{"formula": "rhombohedral Ba3Ho4O9", "sg": "R3", "xc": "PBEsol", "ΔEf [eV atom⁻¹]": -3.29}